Calculated properties

* one Rh atom on a substrate-free 1T-HfSe<sub>2</sub> single layer with an isolated Se vacancy in the upper atomic plane of Se, relaxed adsorption geometry, approach from above: r2SCAN+rVV10 (remark: the spin state depends on the k-mesh) Hirshfeld moment of Rh 0.02 μB, net spin moment 1 μB
* one rhodium atom on an unsupported, defect-free monolayer of 1H-TaS<sub>2</sub>, most stable binding configuration: rev-vdW-DF2 Hirshfeld moment of Rh 0.00 μB, net spin moment 0 μB